Crystal; Space group; Method; Energy separation to the next valence band of the same spin [eV]
FrTiSe2; C2/c, monoclinic; r2SCAN+rVV10; 0.01